TaNb2W4Mo (space group Pmmm) by r2SCAN meta-GGA => cell parameter a 4.527 Å, lattice constant b 4.544 Å, unit-cell parameter c 6.415 Å
Sc₆As₄TeS (space group C2/m) by DFT (PBEsol) => mean atomic volume 20.1 A^3/atom
AcSbOSe₂ (space group P4/nmm), isolated sheet, 2 layers by TASK => VBM depth below vacuum 4.99 eV
Al4Zr2C5 (space group R-3m), Cl substituting for C (next to 3 Al and 3 Zr), 1 in 20 by HSE06 hybrid DFT => DOS within ~0.4 eV of EF 0.083 states/eV per atom
SrFeB (space group P4/nmm), (100) slab, 5.5 Å film by HSEsol => calculated band gap 0.00 eV
ordered Ga₀.₆₂₅Al₀.₃₇₅P (space group Pmm2) by DFT (PBEsol) => cell parameter a 3.855 Å, lattice constant b 15.42 Å, unit-cell parameter c 5.450 Å
Cs2PtF6 (space group P-3m1), (10-10) surface, 10.7 Å film by DFT-LDA => surface energy σ 0.32 J m-2
PtNiF₂ (space group R-3m) by DFT (PBEsol) => DOS within ~0.4 eV of EF 0.651 states/eV per atom, near-EF spin polarization -5.22 %, largest single-site spin moment (m_max) 1.618 μB
CaScSe2, (100) film, about 8 Å thick ({110} on the underlying cubic axes), with Sr for the outermost Ca by HSE06 hybrid DFT => calculated band gap 0.00 eV
Sr2CuO3 (space group Immm), H substituting for O (next to 2 Cu), 16.7% H by TM => DOS within ~0.4 eV of EF 0.183 states/eV per atom
Cu₂P (space group Fm-3m), (111) slab, 6.2 Å film by TM => DOS within ~0.2 eV of EF 0.823 states/eV per atom
Ca₃C₃Cl₂ (space group Cmcm), Ca-site La (LaCa) (8-fold site), 1 in 12 by HSE06 hybrid DFT => calculated maximum bandgap in the neighbourhood of the Fermi energy 1.552 eV, calculated occupied-unoccupied gap 0.000 eV